Simulation summary

A15 V₃Ge [Pm3̄n, No. 223]; rSCAN; density of states within about 0.2 eV of the Fermi energy 1.434 states/eV per atom
P1 Sb1 Zn1 [P3m1, No. 156]; rVV10; density of states within about 0.2 eV of the Fermi energy 0.373 states/eV per atom; mean carrier speed at the Fermi energy 8.415 10⁵ m/s